formula  symmetry  system  functional  result
In<sub>3</sub>Ga<sub>2</sub>As<sub>5</sub>  I-4m2  -  PBEsol  mean atomic volume 25.9 Å3/atom
MgLa<sub>2</sub>Al  Fm-3m  in the unit cell of MgY<sub>2</sub>Al  LDA  DOS near E<sub>F</sub> (about ±0.2 eV) 0.661 states/eV per atom; average Fermi velocity 3.998 10⁵ m/s
KLi2F3  Immm  -  SevenNet-l3i5 (machine-learned potential)  B<sub>0</sub> 44 GPa
CdPb<sub>2</sub>As<sub>2</sub>  R-3m  -  rVV10  min. optical phonon freq. at Γ (imag. as negative) 38.94 cm⁻¹
Ga5N4P  R3m  -  TM  DOS near E<sub>F</sub> (about ±0.2 eV) 0.057 states/eV per atom
GaBNP  Pmc2<sub>1</sub>  -  PET-OMAD-S (machine-learned potential)  Debye characteristic temperature from elastic data 682.0 K
Y<sub>3</sub>Ga<sub>2</sub>InN<sub>6</sub>  C2/m  -  PET-MAD-S 1.6 (machine-learned potential)  min. optical phonon freq. at Γ (imag. as negative) -280.7 cm⁻¹
BaZrAs<sub>2</sub>O<sub>8</sub>  P-3m1  -  r²SCAN  enthalpy of formation -2.38 eV/atom